Simulation summary

Task: estimate the HSE result for AlGaGe2O7 (space group Cc, no. 9) (remark: doubtful: it includes the strain energy of another functional's geometry).
Answer: energy of mixing from Al2Ge2O7 and Ga2Ge2O7 in the C2/c structure 0.922 meV/atom

Q: What does r²SCAN give for Nb5Si3 (space group Fmmm, no. 69)?
A: The lattice constant a is 9.310 Å, the lattice constant b is 9.312 Å and the lattice constant c is 11.89 Å.

Q: What does LDA give for the (11-20) surface of In3GaP2Sb2 (space group R3m) (6.5 Å film)?
A: The electron affinity is 4.71 eV.

Task: estimate the r²SCAN result for a neutral Ag vacancy (site 4 of 5) in Mg3Ag12Al (space group P4/mmm) (32-atom cell).
Answer: density of states within about 0.4 eV of the Fermi level 0.289 states/eV per atom

Task: estimate the HISS result for the MgCd4Te5 (11-20) surface (space group R3m, no. 160) (9.2 Å film).
Answer: electron affinity 3.47 eV

Q: What does HSE give for a neutral missing carbon atom (v_{C}) (site 2 of 3) in TiNb3C3 (space group R3m, no. 160) (28-atom cell, from the pure elements) (remark: doubtful: it includes the strain energy of another functional's geometry)?
A: The defect formation energy is 1.64 eV.

Q: What does HSE give for a neutral V interstitial in Mg2VIn3S8 (space group R-3m) (28-atom cell)?
A: The density of states within about 0.4 eV of the Fermi level is 0.030 states/eV per atom, the spin polarisation near the Fermi level is 6.86 %, the net spin moment of the cell is 7 μB and the largest spin moment on one atom is 2.457 μB.

Task: estimate the r2SCAN+D3(BJ) result for an atomically thin sheet of InGaSeTe (space group P63mc, no. 186) (2 layers) (remark: doubtful).
Answer: electron affinity 4.46 eV

Task: estimate the HSE result for the Pd2AgSn (110) surface (space group Fm-3m, no. 225) (6.8 Å film).
Answer: density of states within about 0.2 eV of the Fermi level 0.390 states/eV per atom

Task: estimate the GGA-PBEsol result for a slab cut parallel to the (10-10) plane of Ti6CuTe2 (about 12 Å thick (on the ordered crystal's own axes), with V for the outermost Ti).
Answer: work function 3.73 eV

Task: estimate the WC result for KMgSbBr4Cl2 (space group C2, no. 5).
Answer: volume 33.0 Å³ per atom

Task: estimate the GGA-PBEsol result for Sb substituting for Po in TiPo (space group P63/mmc) (1 in 18) (remark: doubtful: it relaxed to a cell whose proportions differ from the given one's by over 8%).
Answer: density of states within about 0.4 eV of the Fermi level 0.849 states/eV per atom